With GGA-PBEsol, we obtain for the (100) face of Ag2SiSe3 (No. 36) (12.0 Å film) an E_vac − E_CBM of 4.19 eV.

Calculations on Rh2AlGaGe (No. 8) with OFR2 (remark: doubtful: it includes the strain energy of another functional's geometry) yield an energy relative to the composition-weighted average of Rh2Ga2Ge and Rh2Al2Ge in their P-3m1 forms of -4.471 meV per atom.

Calculations on the neutral point defect Hf_Zr in Hf2Zr2VS10 (No. 12) (30-atom cell) with HSE06+D3(BJ) (remark: doubtful: the cells may differ in a second way, such as a distortion that only some of them made, so their differences needn't come from the stated change) yield a density of states within about 0.4 eV of the Fermi energy of 0.018 states/eV per atom.

Calculations on the (110) face of ScAuAg (No. 123) (7.4 Å film) with HSE yield a vacuum work function of 4.09 eV.